DFT results

Crystal, Case, Functional, Remark, Result
the gas-phase reaction SH2 → S + H2, -, PBE0-D3(BJ), not checked against measurements, "molar enthalpy of reaction, Δ_rH_m, at 298 K 307.2 kJ mol⁻¹; molar reaction entropy Δ_rS_m at 298 K and 1 bar 92 J/(mol K)"
gas-phase reaction ZnH(NEt2) → ZnH(NHEt) + C2H4, -, CCSD(T)//PBE0-D3(BJ), not checked against measurements, "molar enthalpy of reaction, Δ_rH_m, at 298 K 82.5 kJ mol⁻¹"
the gas-phase reaction Si(OCH3)3(CH2CH2CH3) + Si(OH)(OSiH3)3 → Si(OCH3)2(CH2CH2CH3)(OSi(OSiH3)3) + CH3OH, second reactant: a molecular model of a lone silanol; surface modeled: silica, PBE0-D3(BJ)//ωB97X-D3(BJ), not checked against measurements, H(products) − H(reactants) at 298 K -39.6 kJ mol⁻¹
the gas-phase reaction MoOI2 → MoOI + I, -, r²SCAN-D4//PBE0-D3(BJ), not checked against measurements, 298 K enthalpy of reaction 304.2 kJ mol⁻¹
gas-phase reaction WCl5 + Si(NH2)4 → W(NH2)Cl4 + SiCl(NH2)3, second reactant: a molecular model of an amino group; surface modeled: silicon nitride, r²SCAN-D4//ωB97X-D3(BJ), not checked against measurements; strong spin-orbit coupling is left out, H(products) − H(reactants) at 298 K -63.8 kJ mol⁻¹
the gas-phase reaction Bi(NiPr2)3 → Bi(NHiPr)(NiPr2)2 + propene, -, PBE0-D3(BJ), not checked against measurements, "molar enthalpy of reaction, Δ_rH_m, at 298 K 52.0 kJ mol⁻¹; molar reaction entropy Δ_rS_m at 298 K and 1 bar 205 J/(mol K)"
gas-phase reaction CH3N(CH3)CHCH2 → CH3N(CH2)CHCH2 + H, -, ωB97M-V//PBE0-D3(BJ), not checked against measurements, 298 K enthalpy of reaction 376.3 kJ mol⁻¹
gas-phase reaction InCp + H2O → In(OH) + CpH, -, ωB97M-V//PBE0-D3(BJ), not checked against measurements, "molar enthalpy of reaction, Δ_rH_m, at 298 K 67.1 kJ mol⁻¹; ΔG_rxn at 298 K and 1 bar 59 kJ mol⁻¹; ΔG_rxn at 500 K and 1 bar 53 kJ mol⁻¹; ΔG_rxn at 700 K and 1 bar 48 kJ mol⁻¹"
gas-phase reaction Hf(CH3O)3Cp + Si(NH2)4 → Hf(NHSi(NH2)3)(CH3O)3 + CpH, second reactant: a molecular model of an amino group; surface modeled: silicon nitride, ωB97M-V//ωB97X-D3(BJ), "not checked against measurements; the new group bends back onto the metal, which a surface may not allow", H(products) − H(reactants) at 298 K 28.7 kJ mol⁻¹; Gibbs free energy change for the reaction at 100 °C and 1 bar 26.7 kJ mol⁻¹; Gibbs free energy change for the reaction at 200 °C and 1 bar 26.9 kJ mol⁻¹; Gibbs free energy change for the reaction at 300 °C and 1 bar 27.3 kJ mol⁻¹; Gibbs free energy change for the reaction at 400 °C and 1 bar 27.8 kJ mol⁻¹
the gas-phase reaction InF3 + H2O → InF2(OH) + HF, -, ωB97M-V//PBE0-D3(BJ), not checked against measurements, "molar enthalpy of reaction, Δ_rH_m, at 298 K 20.6 kJ mol⁻¹; ΔG_rxn at 298 K and 1 bar 19 kJ mol⁻¹; ΔG_rxn at 500 K and 1 bar 17 kJ mol⁻¹; ΔG_rxn at 700 K and 1 bar 15 kJ mol⁻¹"
the gas-phase reaction Co(acac)3 → Co(acac)2 + acac, acac: acetylacetonate, rev-vdW-DF2//PBE0-D3(BJ), not checked against measurements, 298 K enthalpy of reaction 293.7 kJ mol⁻¹
gas-phase oxidative addition Rh(MeCp) + SiH2Cl2 → Rh(SiH2Cl)(MeCp)Cl, -, r²SCAN-D4//ωB97X-D3(BJ), the same calculation in ωB97M-V missed its lab check on transition metals' reaction enthalpies, H(products) − H(reactants) at 298 K -217.8 kJ mol⁻¹